DFT results

Crystal; System; Method; Remark; Reactive chemisorption energy, gas-phase reference (negative = exothermic) [eV]
XeF₂ bound to hydroxylated monoclinic HfO₂(-111), areal OH densities: terminal 2.3/nm², bridging 2.3/nm²; coverage 0.76 per nm², reacted: split into Xe (on Hf) and 2 × F (on Hf), 2 Xe-F bonds opened; r²SCAN+rVV10; "not checked against measurements; other products may be lower"; -3.61
ClF₃ adsorption complex on an amorphous SiO₂ surface carrying Si-CH₃ groups (4.1 groups/nm²); coverage 0.69 per nm², reacted: split into FCl (unbound), CH3F (with CH3 from the surface, unbound) and F (on Si), 2 Cl-F bonds opened; HSE06-D3//r²SCAN+rVV10; "not checked against measurements; one small patch, and a learned potential made the glass; other products may be lower"; -6.20